* fluorine substituting for oxygen in amorphous InGaZnO4 generated with a cooling rate of 270 K/ps, mean of the values at the individual sites: r²SCAN (remark: a learned potential made the glass; not checked against measurements; some of its traps are shallow in r2SCAN, and may ionise in a larger cell) (+/-) charge transition level below the CBM -0.78 eV